{"compound": "low-density amorphous structure of InGaZnO4 at 5.53 grams per cubic centimetre", "system": "O atom (bonded to 1 In, 1 Ga and 1 Zn; to 2 In, 1 Ga and 1 Zn without the defect; 3.84 Å from the defect) at interstitial H (charge +1; as a hydroxyl; nearest metals Ga at 2.4 Å, In at 2.7 Å, Ga at 2.8 Å, Zn at 2.9 Å and Ga at 2.9 Å)", "method": "LAK on r²SCAN geometries", "remark": "such values missed their lab check; a learned potential made the glass", "¹⁷O quadrupolar coupling constant C_Q [MHz]": 3.49}
{"compound": "hydrogen outdiffusion at the palladium (111) surface", "system": "1.7 at./nm² of H, subsurface-to-surface migration between the most stable sites, starting depth up to 2.15 Å, not corrected for tunneling", "method": "RPBE + harmonic transition-state theory on rescaled rev-vdW-DF2 geometries and vibrations", "remark": "almost no barrier, so only a formal rate", "log10 of the rate coefficient in 1/s at 200 °C": 12.8, "log10 of the rate coefficient in 1/s at 300 °C": 12.9, "log10 of the rate coefficient in 1/s at 400 °C": 12.9}